Calculated properties

[MACE-MPA-0 (machine-learned potential)] manganese palladium gold antimonide (Mn2PdAuSb2) (P-4m2, #115): E_form = -0.15 eV atom⁻¹